1. tetragonal (P42/nmc) ZrO2 with Ta on 3.12% of the cation sites and N on 1.56% of the anion sites, stress-free, one quasi-random Zr31TaO63N cell: r2SCAN+rVV10 (remark: not checked against measurements) minimum pseudocubic lattice parameter 5.080 Å, length of the middle pseudocubic axis 5.080 Å, longest pseudocubic lattice parameter 5.203 Å
2. pristine CoSi2(111) terminated by a complete Si–Co–Si triple layer, Cl atom (in Cl2In; bonded to In) of reacted InCl3 (split into Cl2In (on Co and Si) and Cl (on Co and Si)), surface coverage 0.91 nm⁻²: r2SCAN+rVV10 (remark: other products may be lower) d(Cl–In) 2.30 Å, perpendicular height above the outermost heavy atom of the adsorbate-free substrate 4.1 Å